Q: What does r2SCAN+rVV10 give for CuSnCl3 [R3c]?
A: The density is 3.90 g/cm³, the energy above competing phases is 64 meV/atom and the cohesive energy is 3.23 eV/atom.

Task: estimate the r2SCAN meta-GGA result for cubic Cu<sub>4</sub>ZrSc<sub>3</sub> [Im-3m].
Answer: density 5.84 g/cm³, cohesive energy 4.39 eV/atom and states at Fermi level 0.653 per eV per atom

Task: estimate the r2SCAN+rVV10 result for tetragonal In<sub>2</sub>SrBa<sub>2</sub>O<sub>6</sub> [I4/mmm].
Answer: density 6.34 g/cm³, energy above competing phases 0 meV/atom and cohesive energy 5.13 eV/atom

Q: What does r2SCAN meta-GGA give for La2MgO4 [I4/mmm]?
A: The density is 6.36 g/cm³ and the energy above competing phases is 41 meV/atom.

Task: estimate the r2SCAN meta-GGA result for dolomite-type SrSnB<sub>2</sub>O<sub>6</sub>.
Answer: density 4.51 g/cm³, energy above competing phases -17 meV/atom and cohesive energy 6.07 eV/atom

Task: estimate the r2SCAN meta-GGA result for cubic PtRbP [P2<sub>1</sub>3].
Answer: density 7.31 g/cm³, energy above competing phases 41 meV/atom, cohesive energy 3.95 eV/atom and states at Fermi level 0.20 per eV per atom

Task: estimate the r2SCAN+rVV10 result for monoclinic SnIn<sub>4</sub> [P2<sub>1</sub>/m].
Answer: density 7.20 g/cm³, cohesive energy 2.80 eV/atom and states at Fermi level 0.433 per eV per atom

Q: What does r2SCAN meta-GGA give for BiScO4 [I41md]?
A: The density is 6.79 g/cm³ and the cohesive energy is 5.07 eV/atom.

Task: estimate the rev-vdW-DF2 result for cubic PbCsF<sub>3</sub>.
Answer: density 5.77 g/cm³ and energy above competing phases 9 meV/atom
As measured, it has a density of 6 g/cm³.

Q: What does r2SCAN meta-GGA give for orthorhombic ZrBaF<sub>6</sub> [Cmme]?
A: The density is 4.74 g/cm³, the energy above competing phases is 9 meV/atom and the cohesive energy is 5.79 eV/atom.

Task: estimate the r2SCAN+rVV10 result for SrCaO2 [R-3m].
Answer: density 4.34 g/cm³, energy above competing phases 28 meV/atom and cohesive energy 5.60 eV/atom

Task: estimate the r2SCAN meta-GGA result for rhombohedral Cd<sub>3</sub>Mg<sub>2</sub>O [R-3m] (NSP calculation).
Answer: density 6.42 g/cm³, cohesive energy 2.40 eV/atom and states at Fermi level 0.257 per eV per atom

Task: estimate the r2SCAN meta-GGA result for tetragonal Hf<sub>4</sub>ON<sub>4</sub> [I4/m].
Answer: density 11.74 g/cm³, energy above competing phases 76 meV/atom, cohesive energy 7.42 eV/atom and states at Fermi level 0.20 per eV per atom

Task: estimate the r2SCAN+rVV10 result for Rb2KGe3Cl9 [P-1].
Answer: density 2.86 g/cm³, energy above competing phases 0 meV/atom and cohesive energy 3.33 eV/atom

Q: What does r2SCAN+rVV10 give for tetragonal CuLiO<sub>2</sub> [P4<sub>1</sub>2<sub>1</sub>2]?
A: The density is 4.90 g/cm³, the energy above competing phases is -69 meV/atom and the cohesive energy is 4.18 eV/atom.

Task: estimate the r2SCAN+rVV10 result for AuPF2 [I-42d].
Answer: density 4.72 g/cm³, energy above competing phases 225 meV/atom and cohesive energy 3.79 eV/atom

Task: estimate the r2SCAN+rVV10 result for orthorhombic SnRb<sub>2</sub>O<sub>2</sub> [P2<sub>1</sub>2<sub>1</sub>2<sub>1</sub>].
Answer: density 4.53 g/cm³, energy above competing phases -13 meV/atom and cohesive energy 3.73 eV/atom

Task: estimate the r2SCAN meta-GGA result for PrAlO3 [R-3c].
Answer: density 6.69 g/cm³ and energy above competing phases -82 meV/atom

Task: estimate the optB86b-vdW result for (NO2)BF4 [Cm].
Answer: density 2.27 g/cm³

Q: What does r2SCAN+rVV10 give for orthorhombic Nb<sub>10</sub>O<sub>23</sub>I<sub>4</sub> [Cmm2]?
A: The density is 4.98 g/cm³, the energy above competing phases is 35 meV/atom and the cohesive energy is 6.35 eV/atom.

Task: estimate the r2SCAN+rVV10 result for cubic ReAcN<sub>3</sub> [Pm-3m].
Answer: density 11.97 g/cm³, energy above competing phases -143 meV/atom, cohesive energy 6.25 eV/atom and states at Fermi level 0.20 per eV per atom

Q: What does r2SCAN+rVV10 give for tetragonal ZrCsF<sub>5</sub> [P4/m]?
A: The density is 3.71 g/cm³ and the cohesive energy is 5.39 eV/atom.

Q: What does r2SCAN+rVV10 give for YAB (YAl<sub>3</sub>B<sub>4</sub>O<sub>12</sub>) [R32]?
A: The density is 3.76 g/cm³, the energy above competing phases is -16 meV/atom and the cohesive energy is 6.88 eV/atom.
Experimentally, it has a density of 3.72 g/cm³ (huntite type, single crystal).

Task: estimate the r2SCAN meta-GGA result for Re2NdSi2 [Imma].
Answer: density 10.55 g/cm³, energy above competing phases -16 meV/atom and states at Fermi level 0.31 per eV per atom

Task: estimate the r2SCAN meta-GGA result for hexagonal Sn<sub>2</sub>Li<sub>3</sub>Na [P6<sub>3</sub>/mmc].
Answer: density 3.52 g/cm³, cohesive energy 2.37 eV/atom and states at Fermi level 0.252 per eV per atom

Q: What does r2SCAN meta-GGA give for orthorhombic TaH [Cccm]?
A: The density is 14.81 g/cm³, the cohesive energy is 5.36 eV/atom and the states at Fermi level is 0.21 per eV per atom.
Experimentally, TaH (phase not stated) has a density of 15.1 g/cm³ (298 K).

Q: What does r2SCAN meta-GGA give for orthorhombic NiSrGe<sub>2</sub> [Cmcm]?
A: The density is 6.13 g/cm³, the energy above competing phases is -8 meV/atom, the cohesive energy is 4.10 eV/atom and the states at Fermi level is 0.51 per eV per atom.

Task: estimate the r2SCAN+rVV10 result for orthorhombic Sn<sub>4</sub>CdK<sub>2</sub> [Imm2].
Answer: density 4.02 g/cm³, energy above competing phases 81 meV/atom and cohesive energy 2.61 eV/atom

Task: estimate the r2SCAN meta-GGA result for cubic BePt [Pm-3m].
Answer: density 14.96 g/cm³, cohesive energy 5.50 eV/atom and states at Fermi level 0.406 per eV per atom

Q: What does r2SCAN+U give for Li2TlFeF6 [R-3]?
A: The density is 4.78 g/cm³ and the energy above competing phases is 55 meV/atom.

Q: What does DFT (PBEsol) give for monoclinic Rh<sub>2</sub>SiP [P2<sub>1</sub>/m]?
A: The density is 8.06 g/cm³ and the states at Fermi level is 0.16 per eV per atom.

Q: What does r2SCAN+rVV10 give for hexagonal AlSeF [P-6m2]?
A: The density is 3.71 g/cm³, the energy above competing phases is 303 meV/atom and the cohesive energy is 4.43 eV/atom.